{"compound": "monoclinic ordered Cd0.6Zn0.4Se0.6S0.2Te0.2", "space_group": "No. 8", "system": "+2% [010] uniaxial strain", "method": "r2SCAN meta-GGA", "softest optical mode frequency at q = 0 (negative if unstable) [cm⁻¹]": 34.24}
{"compound": "triclinic AlGaMgSe3Te", "space_group": "No. 1", "method": "DFT (PBEsol)", "formation enthalpy [eV/atom]": -0.75}